Calculations on interstitial H (charge -1; 0.3 Å into the amorphous Al2O3 from the interface at the Ga face (0001) of Al0.25Ga0.75N; nearest its centre are H at 0.0 Å, Ga at 1.7 Å and Al at 1.7 Å) in a stack of Al2O3-covered Al0.25Ga0.75N(0001) with PBEsol on HSE06 geometries (remark: atoms' shifts narrowly missed their lab check; one small model of the interface; the glass has partly ordered) yield an initial-state Ga 2p binding energy shift due to the defect, for a single atom 1.7 Å from the defect centre of -0.73 eV, an initial-state Al 2p binding energy shift due to the defect, for a single atom 1.7 Å from the defect centre of -0.73 eV, an initial-state O 1s binding energy shift due to the defect, for a single atom 2.2 Å from the defect centre of -0.79 eV, a defect-induced ΔE_B(O 1s) (initial state, one atom 2.3 Å from the defect center, lower of 2 distinct values there) of -1.11 eV, a defect-induced O 1s core-level binding energy shift (initial-state approximation, single atom at 2.3 Å from the defect centre, higher-valued of 2 groups there) of -0.63 eV and an initial-state Al 2p binding energy shift due to the defect, for a single atom 2.4 Å from the defect centre of -0.49 eV.